## (102)[010] symmetric tilt grain boundary in θ-CuAl2
r2SCAN results
remark: not checked against measurements; may include another fault beside the boundary
GBE: 0.357 J m-2
Vxs/A: -0.06 angstrom

## cleavage of hydrogen from surface-bound CH₂CH, with C₂H₂ and H both staying adsorbed, on TaSi₂(101̄2) terminated by silicon
harmonic transition-state theory on r2SCAN+rVV10//rev-vdW-DF2 results
remark: the same calculation in rev-vdW-DF2 missed its lab check on barriers
lg(k_fwd/s⁻¹) at 200 °C: 5.5
lg(k_fwd/s⁻¹) at 300 °C: 6.8
lg(k_fwd/s⁻¹) at 400 °C: 7.7
log10 of the site-normalized backward rate constant in s⁻¹ at unit coverages, 300 °C: 6.2

## the reaction CH2CCCHCHC* → CHCCCHCHC* + H* on Al/Ir-terminated IrAl(110)
r2SCAN+rVV10//rev-vdW-DF2 results
remark: not checked against measurements
ΔE of reaction with adsorbates at infinite separation: 0.00 eV

## an isolated pair of neutral F and Rb atoms, lowest electronic state found, relative to the separate atoms
scalar-relativistic CCSD(T) results
remark: not checked against measurements
V(r = 0.15 Å): 11003.1 eV
V(r = 0.2 Å): 6430.8 eV
V(r = 0.25 Å): 4102.1 eV
V(r = 0.3 Å): 2700.2 eV
V(r = 0.35 Å): 1838.0 eV
V(r = 0.4 Å): 1293.1 eV

## EtOH adsorbed on bare α-quartz SiO2(0001), closed by siloxane bridges, adsorbed without dissociation, 0.70/nm²
rev-vdW-DF2//r2SCAN+rVV10 results
remark: not checked against measurements
adsorption energy, defined as E(adsorbate/surface) − E(surface) − E(free adsorbate): -0.27 eV

## freestanding (110)-oriented tetragonal Hf₀.₅Zr₀.₅O₂ (P42/nmc) thin film with a thickness of 4 cation layers, top and bottom each with 2 replacement(s) of one O by 2 F per 26 Å² cell, alternating atomic layers of Hf and Zr, (hkl) in the 3.6 × 3.6 × 5.2 Å setting
HSE06 on r2SCAN+rVV10 geometries results
remark: not checked against measurements; the film left that phase as it relaxed, and what it became depends on the search
surface excess energy per unit area, averaged over the top and bottom surfaces and referenced to the crystal and free HF and H₂O at 0 K: -1.613 J m-2
energy with respect to the bulk monoclinic (P21/c) phase and isolated HF and H₂O molecules at 0 K: -535.4 meV per cation
unsigned vacuum potential jump ΔV_vac between opposite faces: 0.00 eV

## non-crystalline InGaZnO₄ carrying 6.9 OH per nm² of surface, O atom (bonded to C) of intact adsorbed CO, at a coverage of 0.86/nm²
PBEsol ΔSCF on r2SCAN+rVV10 geometries results
remark: not checked against measurements; one small patch, and a learned potential made the glass; the surface is metastable, as it has a lower form; at best metastable, as a reacted form is lower; a bond of the surface opens
chemical shift ΔEb of the oxygen 1s binding energy relative to oxygen bonded to carbon in CO vapour: -6.40 eV

## amorphous indium gallium zinc oxide with an atomic ratio of In:Ga:Zn = 2:2:1, Zn atom (bonded to 3 O at 1.88 to 1.98 Å), quenched structure 3, no defects
r2SCAN with semicore states results
remark: such values missed their lab check; a learned potential made the glass
C_Q (e²qQ/h) of ⁶⁷Zn: 49.4 MHz

## Sb-substituted Si₃Ge (P-4m2, 2.08% of Ge atoms replaced, dopant density 2.5×10²⁰ cm⁻³), ordered alloy supercell, periodic charge-neutral doping, pristine r2SCAN lattice constants, SOC not included
TASK on r2SCAN geometries results
remark: the same calculation in HSE06 missed its lab check; the sampled k-points may miss some valleys
Fermi level with the valence band maximum set to zero: 1.009 eV
optical effective mass of the conduction electrons: 0.442 m_e
ωp (unscreened): 0.886 eV

## bare Cu(111), HfCl4 adsorbed on a full inhibitor layer of butanethiol (bound by BuSH → C4H9S* + ½ H2; 6.1 per nm²), 1.48 nm² cell
optB88-vdW//r2SCAN+rVV10 results
remark: not checked against measurements
adsorption energy of the intact molecule, negative when bound: -0.44 eV

## C (Fd-3m), under a constant hydrostatic pressure of 8 GPa, in shear on (111) along [11-2], other stresses relaxed, stress and strain counted from the hydrostatic state
r2SCAN results
stiffness of the softest long-wavelength acoustic mode at a shear strain of 28%: 110.8 GPa

## TiO₂ (anatase, 12 f.u.) with 2 of the Ti sites occupied by Al and 1 of the O sites vacant, lowest in energy of the arrangements tried, relaxed to σij = 0, C2/m space group, ideal anatase frame with a ≤ b, one domain, fixed-strain response at 0 K
PBEsol results
remark: the same calculation in r2SCAN+rVV10 missed its lab check
large-signal permittivity along b over ±1 MV/cm: 43.7
b-axis polarization induced by an electric field of 1 MV/cm: 3.78 μC/cm2
charged energy density for a b-axis field of 1 MV/cm: 1.89 J/cm³

## the reaction Ru(C6H6)(chd)* → Ru(C6H6)* + chd* on Ru(0001) precovered with 1.3 chd per nm², 1.59 nm² cell, chd: 1,3-cyclohexadiene
harmonic transition-state theory on optB88-vdW//rev-vdW-DF2 results
remark: the same calculation in rev-vdW-DF2 missed its lab check on clean surfaces' barriers; the search may have missed a lower arrangement of the layer; only an estimate, as no saddle converged; may be too fast, as any rise to the separated fragments isn't counted
lg(k_fwd/s⁻¹) at 200 °C: -19.4
lg(k_fwd/s⁻¹) at 300 °C: -13.5
lg(k_fwd/s⁻¹) at 400 °C: -9.3
log10 of the unblocked reaction probability per gas-surface encounter at 300 °C (no blocking by the layer): -20.2

## pristine (101) facet of anatase TiO₂, Cl atom (bonded to Ti of the surface) of the adsorbed product of the step MoO2Cl2 → MoO2Cl* + Cl*, at a coverage of 0.86/nm²
PBEsol ΔSCF on r2SCAN+rVV10 geometries results
remark: not checked against measurements; the product may have lower forms
chemical shift ΔEb of the chlorine 2p3/2 binding energy relative to chlorine bonded to molybdenum in MoO₂Cl₂ vapour: -3.38 eV

## bare silicon (001) surface with a 2×1 reconstruction, band of the Si-H stretch of SiH bonded to three Si (one mode per cell) at the reacting site after the step SiH4(g) → SiH3* + H* (at the two atoms of one dimer (bare Si and bare Si)), simulation cell of 2.4 nm²
rev-vdW-DF2 results
remark: the product may have lower forms
harmonic vibrational wavenumber ν̃: 2077 cm-1

## α-Al₂O₃ (R3̄c), Al-site Pt
DD-RSH-CAM results
remark: spin-orbit coupling matters here, and is left out; less sure for a partly filled d or f shell; the carriers may be the host's own; a charge may not be stable; the host's gap may be too wide
(2+/+) defect level above the top of the valence band: 1.12 eV
(2+/+) defect level below the bottom of the conduction band: 8.86 eV

## gas-phase electron-impact dissociative ionization e + RuF₂Cl → RuFCl⁺ + F + 2e
CCSD(T)//ωB97X-D3(BJ) results
remark: not checked against measurements
reaction threshold energy from thermochemistry at 0 K: 13.48 eV

## the gas-phase dissociative electron attachment e⁻ + NHEt → C2H5⁻ + NH, parent molecule: ethylaminyl radical
PBE0-D3(BJ)//ωB97X-D3(BJ) results
remark: not checked against measurements
reaction threshold energy from thermochemistry at 0 K: 3.73 eV

## hydroxylated monoclinic HfO₂(1̄11) with 2.3 terminal and 2.3 bridging OH/nm², reaction O-H* + ZrCl4 → O-ZrCl3* + HCl (first ligand exchange), surface supercell of 1.31 nm²
HSE06-D3(BJ)//r2SCAN+rVV10 results
remark: r2SCAN+rVV10 missed its lab check on barriers; a lower path may exist
transition-state energy relative to the separated reactants: -2.11 eV
Eb,rev from an intermediate state: 1.07 eV

## 4H-SiC, Ir interstitial, energetically preferred configuration in each charge state
r2SCAN results
remark: not checked against measurements
lowest principal value of the force dipole tensor at defect charge q = 0 (positive when it dilates the crystal): 25.2 eV
intermediate principal elastic dipole component, charge 0 (sign convention: positive = expansive): 28.5 eV
largest eigenvalue of the defect force-dipole tensor at charge 0 (positive when the defect expands the lattice): 38.0 eV

## a single Cu adatom on Mg(0001)
r2SCAN+rVV10 results
remark: this method missed its lab check on barriers
minimum activation energy for surface diffusion by hopping: 0.017 eV

## perovskite SrTiO₃/CaTiO₃ (111) superlattice, period of 3 + 1 cation planes, relaxed to zero stress
HSE06 on r2SCAN+rVV10 geometries results
remark: not checked against measurements
energy of formation from the perovskites, 0.75 SrTiO₃ + 0.25 CaTiO₃: 50.7 meV per formula unit

## Si3N4 (P63/m), β-Si3N4-type structure, in tension along [2-1-13], other stresses relaxed
RPBE results
tensile Cauchy stress σ at a strain of 15%: 37.7 GPa
tensile Cauchy stress σ at a strain of 17.5%: 41.7 GPa
tensile Cauchy stress σ at a strain of 18.8%: 42.6 GPa
tensile Cauchy stress σ at a strain of 19.4%: 42.7 GPa
tensile Cauchy stress σ at a strain of 19.7%: 42.3 GPa
tensile Cauchy stress σ at a strain of 20%: 29.6 GPa

## non-crystalline Ga-Zn oxide of metal composition Ga:Zn = 1:5, O atom (bonded to 1 Ga and 2 Zn; 2.90 Å from the defect) at an O vacancy (charge 0; the missing O was bonded to 1 Ga and 2 Zn; nearest metals Ga at 1.6 Å, Zn at 1.6 Å, Zn at 1.7 Å, Zn at 3.2 Å and Ga at 3.3 Å)
r2SCAN results
remark: such values missed their lab check; a learned potential made the glass
¹⁷O quadrupole coupling C_Q (eQV_zz/h): 4.55 MHz
EFG asymmetry parameter η: 0.26